Calculated properties

In2Sn2O7 (#12) by MACE-MPA-0 (machine-learned potential) -> arithmetic mean of the Voigt and Reuss shear moduli 32.52 GPa, aggregate Young's modulus Y (VRH) 86.81 GPa, highest Gamma-point phonon wavenumber of the calculated cell 820.3 cm^-1, Poisson's ratio (Hill) 0.335, polycrystalline P-wave velocity 4.815 km s⁻¹, shear sound speed (polycrystalline) 2.400 km s⁻¹